Computed values

* gas-phase DEA reaction SnHI₃ + e⁻ → SnHI₂ + I⁻: CCSD(T)//ωB97X-D3(BJ) (remark: not checked against measurements) thermochemical reaction threshold ΔE(0 K) -0.48 eV
* reaction Fe(OH)(g) + e⁻ → Fe⁻(g) + OH(g): B2GP-PLYP-D3(BJ)//ωB97X-D3(BJ) (remark: not checked against measurements; a ground state's spin is unsure) thermochemical reaction threshold ΔE(0 K) 3.27 eV
* gas-phase DEA reaction CFCl₃ + e⁻ → CCl₃ + F⁻: CCSD(T)//ωB97X-D3(BJ) (remark: not checked against measurements) thermochemical reaction threshold ΔE(0 K) 1.16 eV
* gas-phase dissociative ionization e⁻ + ScH(NHMe)2 → ScH(NHMe)⁺ + NHMe + 2 e⁻: r2SCAN-D4//ωB97X-D3(BJ) (remark: not checked against measurements) thermochemical reaction threshold ΔE(0 K) 9.81 eV